Formula	Symmetry	System	Functional	Remark	Result
isolated neutral Ga–Br atom pair	-	lowest-lying electronic state obtained	scalar-relativistic r2SCAN	-	highest occupied orbital energy (0.25 Å apart) -2.49 eV; highest occupied orbital energy (0.3 Å apart) -2.84 eV; highest occupied orbital energy (0.35 Å apart) -3.72 eV; highest occupied orbital energy (0.4 Å apart) -5.50 eV; highest occupied orbital energy (0.45 Å apart) -4.02 eV; highest occupied orbital energy (0.5 Å apart) -3.35 eV
amorphous In-Ga-Zn-O (In:Ga:Zn = 2:3:1)	-	O atom (bonded to 4 In at 2.07 to 2.33 Å), pristine, quenched model 1	HSE06 on r2SCAN geometries	such values missed their lab check; a learned potential made the glass	quadrupole coupling C_Q of ¹⁷O -2.52 MHz
(10-12) intermetallic WAl5 surface	P6_322, #182	outer planes as cut: Al2/Al2/Al2/AlW at depths of 0.0/0.5/1.0/1.5 Å	r2SCAN+rVV10//rev-vdW-DF2	not checked against measurements	surface energy (at mid-range chemical potentials) 1.94 J/m2
NMe3 adsorbed on β-Si3N4(0001) with 6.0 NH2 and 6.0 NH per nm²	-	coverage 0.67 per nm², intact	ωB97M-V//r2SCAN+rVV10	not checked against measurements	adsorption energy (negative if bound) -0.41 eV
Ru(0001) (clean surface)	-	H2O adsorbed on a full inhibitor layer of hexafluoroacetylacetone (enol) (bound by Hhfac → C5HO2F6* + ½ H2; 2.5 per nm²), lateral cell area: 1.57 nm²	r2SCAN+rVV10	this method missed its lab check on layers' densities and losses; includes a rearrangement of the surface	molecular adsorption energy (negative if bound) -0.78 eV
intermetallic Al3Sc	Pm-3m, #221	aluminum-site zirconium (Zr(Al))	GGA-PBEsol	not checked against measurements	formation energy relative to that of Zr's most stable site (extreme Al-rich limit, where a native defect costs no energy) 3.76 eV; formation energy relative to that of Zr's most stable site (extreme Sc-rich limit, where a native defect costs no energy) 0.38 eV; formation energy relative to that of Zr's most stable site (chemical potentials midway between their two extremes) 2.07 eV
one Na atom adsorbed on a freestanding 1H-MoS2 monolayer bearing one upper-surface V_S, at 4% biaxial tension	-	in its adsorbed configuration, reached from the upper face	r2SCAN+rVV10	-	Bader charge of Na 0.89 e; Hirshfeld moment of Na 0.01 μB; net spin moment 1 μB; shortest Na-Mo distance 3.29 Å
intermetallic LiPtIn2	Fm-3m, #225	r²SCAN geometry	r2SCAN + spin-orbit coupling	-	product ρλ of resistivity and mean free path (constant mean free path) 12.6 ×10⁻¹⁶ Ω m²
the reaction N2* → 2 N* on Co/Si-terminated CoSi(100) precovered with 15.4 Si per nm²	-	1.17 nm² cell	harmonic transition-state theory on RPBE//rev-vdW-DF2	the surface itself rearranges	log10 of the forward rate constant in s⁻¹ (200 °C) -7.2; log10 of the forward rate constant in s⁻¹ (300 °C) -4.4; log10 of the forward rate constant in s⁻¹ (400 °C) -2.5; log10 of the backward rate constant in s⁻¹ (300 °C, per site at unit coverages) -16.1; log10 of the reaction probability per collision from the gas (300 °C) -18.3
electron-impact fragmentation of SiH2(OH2) gas into the cation SiH(OH2)⁺ and the atomic anion H⁻	-	-	CCSD(T)//ωB97X-D3(BJ)	not checked against measurements	thermochemical threshold energy at 0 K 8.93 eV
amorphous Al2O3 with 7.2 F per nm²	-	surface F atom (bonded to 2 Al; 0.2 Å above the adsorbate-free surface's top heavy atom) beside reacted BCl3 (split into BCl2 (on O) and Cl (on Al)), coverage 0.90 per nm²	r2SCAN on r2SCAN+rVV10 geometries	one small patch, and a learned potential made the glass; the surface is metastable, as it has a lower form; other products may be lower	Bader charge of F (ground state) -0.87 e; Bader charge of F (with the core hole, counting its charge) -0.03 e
ligand substitution in aqueous medium ([Ti(OH)4(H2O)2] + NH3 ⇄ [Ti(NH3)(OH)4] + 2 H2O)	-	-	r2SCAN-D4/SMD//B3LYP-D4 with no outer waters	not checked against measurements, and ωB97M-V/SMD's mean absolute error on binding constants is 8.1 log units	log10 of the equilibrium constant at 25 °C 4.5
Al3Nb	I4/mmm	randomly placed Nb atoms on Al sites, D022 structure, 12.0 per 100 lattice sites, or 16% of the Al sites, atoms at rest, averaged over directions	r2SCAN + Kubo-Greenwood on PBEsol geometries	not checked against measurements; the host has few or slow carriers, so it may be off severalfold	residual resistivity 254 μΩ cm; residual resistivity per defect concentration 21 μΩ cm per % of sites
fourth transition state in the aqueous cleavage of the Si-O bond of Si(OSiH3)3-OH (a cluster model of SiO2) by NH3	-	3 further explicit waters, etchant at 1 mol/L, associative path; at this point: Si-O breaks	ωB97M-V/SMD//B3LYP-D4	-	Si-O Wiberg bond order (bond to the leaving group) 0.15; intrinsic atomic orbital charge on the central Si 1.82 e; intrinsic atomic orbital charge on the leaving O -0.76 e
Sr-doped tetragonal (P42/nmc) Hf0.5Zr0.5O2 with Sr on 3.12% of cation sites and compensating vacancies on 1.56% of O sites	-	polar-phase (111) in-plane lattice, ε∥ = +2%, this phase in its lowest-energy epitaxial orientation, single quasirandom Zr16Hf15SrO63 supercell	r2SCAN+rVV10	not checked against measurements; the tetragonal cell is distorted, and is tetragonal only on average	calculated band gap (counting any defect levels) 4.52 eV
P at the coincidence interface of Rh(111) with N-terminated wurtzite AlN(000-1)	-	one solute atom per 0.75 nm², matched at 4:3 surface cells, rotated by 30°, AlN strained by -0.1% and -0.1%	RPBE	the same calculation in r2SCAN missed its lab check; an idealized interface, with no sites tried inside the AlN	Rice-Wang change in the work of separation per solute atom (negative if embrittling) (solute on the Rh fracture surface) -0.16 eV
CH2CO(ads) → CH2(ads) + CO(ads) on CoSi2(111) with Si termination	-	-	RPBE//rev-vdW-DF2	-	activation barrier from the adsorbed reactant 1.02 eV; energy of the transition state relative to the gas-phase reactant 0.10 eV
gaseous Mo(SiH2ClO)ClF4	-	-	ωB97X-D3(BJ)	-	dipole moment 3.69 D
gas-phase dissociative electron attachment e⁻ + Mo(EtCp)(CO)2 → Mo(CO)2⁻ + EtCp	-	-	r2SCAN-D4//ωB97X-D3(BJ)	not checked against measurements	thermochemical threshold energy at 0 K 2.80 eV
polar orthorhombic (Pca21) ZrO2 with Ca on 3.12% of the cation sites and compensating vacancies on 1.56% of the O sites	-	clamped to the polar phase's (001) plane at -1% biaxial strain, in its own lowest orientation, one quasi-random Zr31CaO63 cell	LDA	not checked against measurements	energy relative to the polar Pca21 film 0.0 meV per formula unit
Si–O bond-breaking reaction of water with Si(OSiH3)2(OH)-OSiH3 (a cluster mimicking SiO2) promoted by aqueous ethane-1,2-diamine	-	plus 3 explicit H2O, etchant conc. 1 M, proceeding associatively	LC-ωPBE-D3(BJ)/SMD//B3LYP-D4	this method missed its lab check	Gibbs energy of the reactant complex relative to the separated reactants (25 °C) -2.5 kJ/mol; Gibbs energy of the first transition state relative to the separated reactants (Si-O forms and H transfer, 25 °C) 44.6 kJ/mol; Gibbs energy of the first intermediate relative to the separated reactants (adduct, 25 °C) 37.5 kJ/mol; Gibbs energy of the second intermediate relative to the separated reactants (adduct, 25 °C) 14.6 kJ/mol; Gibbs energy of the third transition state relative to the separated reactants (Si-O breaks, 25 °C) 48.0 kJ/mol; Gibbs energy of the product complex relative to the separated reactants (25 °C) 3.7 kJ/mol
reaction Si(CH3)(OCH(CH2N(CH3)2)(CH3))* → dmap* + SiCH3* on Ni(111)	-	dmap: 1-dimethylamino-2-propoxide	optB88-vdW//rev-vdW-DF2	the same calculation in rev-vdW-DF2 missed its lab check	activation barrier from the adsorbed reactant 0.92 eV
reaction [MoO2(C6H6O7)(OH)]⁻(aq) ⇌ [MoO2(C6H5O7)(OH)]²⁻(aq) + H⁺(aq)	-	ligand, in any protonation state: citrate	LC-ωPBE-D3(BJ)/SMD//B3LYP-D4 with no outer waters and a literature proton hydration energy	the same calculation in ωB97M-V/SMD missed its lab check; the method's mean absolute error on like measurements is 4.1 log units	pKa at 25 °C 3.7
low-density a-InGaZnO4 model with ρ = 4.75 g·cm⁻³	-	Ga atom (bonded to 5 O; to 4 O without the defect; 3.38 Å from the defect) at interstitial H (charge -1; as H on metal; nearest metals In at 1.7 Å, Zn at 3.2 Å, Ga at 3.4 Å, Ga at 3.7 Å and Zn at 3.8 Å)	LAK on r2SCAN geometries	such values missed their lab check; a learned potential made the glass; usually not the lowest form at this charge	quadrupole coupling C_Q of ⁷¹Ga 30.2 MHz